Calculated properties

Ta5Mo3 (space group C2/m), (010) surface, 8.0 Å film by HISS => calculated band gap 0.0 eV
BaLaS2F(100) slab (space group P4/nmm), 6.3 Å thick by HSEsol => valence band maximum below the vacuum level 4.6 eV
Ga3Al4N7 (space group R3m) by HISS => calculated largest energy gap near the Fermi level 5.008 eV, calculated gap between the highest occupied and lowest unoccupied levels 5.008 eV
Li2MnTeO6(100) slab (space group C2), 9.5 Å thick by HISS => EA 5.2 eV
La4As2SbBi (space group P2/m), Lu_La (next to 3 As, 2 Bi and 1 Sb), 1-in-16 replacement by DFT-r2SCAN => DOS near EF (about ±0.4 eV) 0.129 states/eV per atom
BaSrCrO4 (space group P21/m), (010) surface, 5.8 Å film by DFT-r2SCAN => valence band maximum below the vacuum level 3.3 eV
ZrSiO4 (space group I4_1/amd), As_O, 1-in-32 replacement by MS0 (remark: doubtful: it includes the strain energy of another functional's geometry) => ΔE_sub 9.4 eV
SrY4Se5 (space group R-3m) by rMS-RPBEl => DOS near EF (about ±0.4 eV) 0.400 states/eV per atom
YRh2Pt (space group C2/m), neutral Va_Y (16-fold site), 36-atom host supercell, chemical potentials taken from the elemental phases by DFT-r2SCAN => E_f 4.5 eV
Mo4Co3 (space group P6/mmm) by DFT (LDA) => DOS near EF (about ±0.4 eV) 1.122 states/eV per atom
CuNiZn2Ge (space group P2/m) by r²SCAN+rVV10 => average volume per atom 14 Å³/atom
IrPtNi2Al4(100) slab (space group I4mm), 4.1 Å thick by DFT-r2SCAN => DOS near EF (about ±0.2 eV) 0.609 states/eV per atom
L12 TaRh3 (space group Pm-3m), (111) surface, 6.7 Å film by DFT-HSE06 (remark: doubtful: it includes the strain energy of another functional's geometry) => surface energy 2.8 J m-2
K2LiInAs2 (space group Cmce), (010) surface, 7.8 Å film by DFT-PBEsol => surface energy 0.1 J m-2
ordered Mg0.25Hg0.5Zn0.25S (space group P3m1) by DFT-PBEsol => B0 62 GPa
Hf2NiAs (space group P2_1/m) by PBEsol+DMFT => largest paramagnetic-state d-shell local moment at long times 0.054 Bohr magnetons, max. instantaneous d moment 1.053 Bohr magnetons, quasiparticle mass enhancement 1.082
Pd7Au6Sn3 (space group P4/mmm), neutral Va_Sn (next to 12 Pd), 32-atom host supercell, chemical potentials taken from the elemental phases by DFT-PBEsol => E_f 3.2 eV
PtCu2Zn3 (space group P-3m1) by DFT-r2SCAN => lattice parameter a 4.218 Å, lattice parameter c 10.28 Å
Ir5Rh4 (space group Immm), (001) surface, 11.4 Å film by rev-vdW-DF2 (remark: doubtful: it includes the strain energy of another functional's geometry) => surface energy 3.3 J m-2
Hf3Zr3GaBi2 (space group P-62m) by DFT-PBEsol => DOS near EF (about ±0.4 eV) 0.426 states/eV per atom
Mg3GaSn4 (space group Pmmm), Si_Ga, 1-in-4 replacement by r²SCAN+SOC => DOS near EF (about ±0.4 eV) 0.410 states/eV per atom
Mg4YAu5 (space group P4/mmm), Zn_Au (site 1 of 3), 1-in-20 replacement by AM05 => DOS near EF (about ±0.4 eV) 0.389 states/eV per atom
ordered Zn2Sn0.5Ge0.5O4 (space group C2/m), neutral Va_O (next to 1 Ge and 3 Zn), 28-atom host supercell, chemical potentials taken from the elemental phases by r²SCAN+D3(BJ)-ATM => E_f 4.6 eV
Zr4NiSn (space group P4/mcc) by DFT-r2SCAN => DOS near EF (about ±0.4 eV) 1.107 states/eV per atom
ordered Hf1.75Ti0.25Ir (space group Cm), far configuration by PET-OMAD-S (machine-learned potential) (remark: doubtful: the cells may differ in a second way, such as a distortion that only some of them made, so their differences needn't come from the stated change) => defect–defect interaction energy (negative if attractive) 0.210 eV
InMnGaF6 (space group P312) by DFT-HSE06 => enthalpy of formation -2.6 eV atom⁻¹
Ta2SnO6(110) slab (space group C2/m), 7.1 Å thick by r²SCAN+rVV10 (remark: doubtful: it includes the strain energy of another functional's geometry) => surface energy 0.7 J m-2
Pb6S4SeTe (space group Cm), neutral Va_Pb (next to 1 S, 2 Se and 2 Te), 36-atom host supercell, chemical potentials taken from the elemental phases by DFT-HSE06 (remark: doubtful: it includes the strain energy of another functional's geometry) => E_f 1.8 eV
hexagonal InGaO3 (space group P6_3/mmc), P_Ga, 25% P substitution by WC => calculated gap between the highest occupied and lowest unoccupied levels 0.000 eV
Ru5AuGa6(001) slab (space group Immm), 12.7 Å thick by DFT-r2SCAN => DOS near EF (about ±0.2 eV) 0.609 states/eV per atom
Zr3AlCN (space group P-3m1), neutral C vacancy, 36-atom cell, from the pure elements by N12 (remark: doubtful: it includes the strain energy of another functional's geometry) => E_f 2.2 eV
MgSnF6 (space group R-3), Bi_Sn, 1-in-4 replacement by DFT-HSE06 (remark: doubtful: differences from other cells or methods may come from unequal k-meshes, smearings or other settings) => highest spin magnetic moment among all atomic sites 0.215 Bohr magnetons